First-principles data

1. AlN: AlN with 5 N added, in charge state +2, structure fe63ff: PBEsol energy difference ΔE with respect to the starting configuration -0.63 eV
2. SiC: 4H-SiC with 3 Si added and 2 C removed, structure eb98d3: DFT-r2SCAN energy difference ΔE with respect to the starting configuration -0.80 eV